Computed values

PtSc4Se2S (space group P2/m) / r2SCAN meta-GGA / density of states at the Fermi level: 0.56 per eV per atom
monoclinic SrCuIrO6 (space group C2) / r2SCAN meta-GGA / Ir–O nearest-neighbor distance: 1.79 Å / Cu–O nearest-neighbor distance: 1.81 Å / Sr–O nearest-neighbor distance: 2.48 Å
ZrNb2 (space group I4/mmm) / r2SCAN meta-GGA / spectral reflectance R(λ) at 450 nm: 53 % / spectral reflectance R(λ) at 550 nm: 58 % / spectral reflectance R(λ) at 633 nm: 62 % / spectral reflectance R(λ) at 650 nm: 63 %
tetragonal Ba4SrCl10 (space group I4/m) / r2SCAN+rVV10 / average Ba Bader charge: 1.62 e / average Sr Bader charge: 1.67 e / average Cl Bader charge: -0.82 e
Rb2VTe3 (space group P-1) / r2SCAN+rVV10 shifted to the HSE06 gap / long-wavelength refractive index: 2.42 / high-frequency dielectric constant ε∞: 5.87 / 589 nm refractive index: 2.63 / static electronic birefringence: 0.403 / double refraction for 589 nm light: 0.778 / direct absorption onset at α = 1 μm⁻¹: 1.57 eV
monoclinic LiYbP4O12 (lithium ytterbium polyphosphate) (space group C2/c) / r2SCAN meta-GGA / hole eff. mass (4° from c): 32 m_e
orthorhombic SrAg (space group Pnma) / r2SCAN meta-GGA / average Sr Bader charge: 1.28 e / average Ag Bader charge: -1.28 e
ScUF6 (space group Fm-3m) / r2SCAN+U / energy separation to the next valence band of the same spin: 0.00 eV
orthorhombic KOCN (potassium isocyanate) (space group Ima2) / r2SCAN shifted to the HSE06 gap / long-wavelength refractive index: 1.58 / high-frequency dielectric constant ε∞: 2.51 / 589 nm refractive index: 1.60 / static electronic birefringence: 0.198 / double refraction for 589 nm light: 0.209 / Abbe number: 54
CaZrZn17 (space group R3m) / r2SCAN meta-GGA / real part of the dielectric constant at a wavelength of 633 nm: -0.99 / imaginary part of the dielectric function at 633 nm: 28
cubic Rb2KRhF6 (space group Fm-3m) / r2SCAN meta-GGA / average electron effective mass: 3.70 m_e
La2CoAgC (space group P4/mmm) / r2SCAN meta-GGA / logarithmic volume derivative of the magnetic moment: 2.98 / bulk modulus B: 83.0 GPa